Computed values

tetragonal NiCuAl<sub>2</sub> (P4/mmm) was studied in PW91, where its density of states within about 0.4 eV of the Fermi level equals 0.245 states/eV per atom.

Within DFT (r2SCAN), a substitutional P impurity at the C site (P<sub>C</sub>) (next to 2 Mo and 4 W) in orthorhombic WMoC (P2<sub>1</sub>2<sub>1</sub>2) (25% P) (remark: doubtful: the average over energy may be far from the value at the Fermi level itself, and can even change the other way) is found to have a density of states within about 0.4 eV of the Fermi level of 0.534 states/eV per atom.

Within DFT-PBE, cubic La<sub>3</sub>Sn (Pm-3m) is found to have a density of states within about 0.4 eV of the Fermi level of 1.195 states/eV per atom.

orthorhombic RuCoIrNiSi<sub>8</sub> (Pmm2) was studied in DFT-PBEsol, where its density of states within about 0.4 eV of the Fermi level equals 0.357 states/eV per atom and its highest zone-centre vibration of the computed cell equals 391.9 cm⁻¹.